amorphous In-Ga-Zn oxide (In:Ga:Zn = 2:3:1), O atom (bonded to 2 In, 1 Ga and 1 Zn at 1.83 to 2.46 Å), defect-free, quenched sample 1 by LAK on r2SCAN geometries (remark: such values missed their lab check; a learned potential made the glass; the sign means little, as η is near 1) → quadrupole coupling C_Q of ¹⁷O 3.10 MHz
freestanding ($\bar{1}$11)-oriented monoclinic HfO$_2$ (P21/c) thin film with a thickness of 2 cation layers, relaxed in-plane lattice parameters, as-cut surface areas, clean surfaces by r2SCAN+rVV10 (remark: not checked against measurements) → surface energy (mean of both faces) 1.37 J/m², energy relative to the bulk monoclinic (P21/c) phase 933.8 meV per cation, magnitude of the difference between its faces' vacuum levels 0.00 eV
gaseous WO(OH)2, name: dihydroxooxotungsten by CCSD(T)//ωB97X-D3(BJ) (remark: not checked against measurements) → vertical ionization energy 8.03 eV, adiabatic ionization energy 7.92 eV, vertical electron affinity 0.16 eV, adiabatic electron affinity 0.91 eV, anion vertical detachment energy 1.58 eV
single gas-phase pair of neutral Ca and Lu atoms, ΔE = E$_{pair}$ − ΣE_atom, lowest electronic state identified by scalar-relativistic PBE0 (remark: not checked against measurements) → interaction energy (0.3 Å apart) 8142.6 eV, interaction energy (0.35 Å apart) 5420.1 eV, interaction energy (0.4 Å apart) 3723.1 eV, interaction energy (0.45 Å apart) 2595.6 eV, interaction energy (0.5 Å apart) 1847.7 eV, interaction energy (0.6 Å apart) 1007.1 eV